First-principles data

Sc2OIBr (#12) by r²SCAN+D3(BJ) -> average distance from the Sc site to its first coordination shell 2.119 Å